Calculated properties

Compound  Symmetry  Case  Method  Calculated band gap [eV]
monoclinic Pb6SSeTe4  Cm, monoclinic  -2% biaxial strain in the (100) plane  WC  0.48